Calculated properties

Crystal  Space group  Case  Theory  Remark  Result
molybdenum monophosphide  P$\bar{6}$m2, no. 187  point defect Na$_{Mo}$  r²SCAN  -  Bader charge on Na 0.78 e; Na magnetic moment 0 μB; relaxation volume 6.7 Å^3; minimum Na-P distance 2.55 Å; minimum Na-Mo distance 3.18 Å
Na_Ru in a-Ru$_{50}$Ti$_{50}$  -  unweighted average over sites  r²SCAN  a learned potential made the glass  Bader charge of Na 0.70 e; Bader volume of Na 7.1 Å^3; atomic magnetic moment of Na 0 μB; minimum interatomic distance to Na 2.64 Å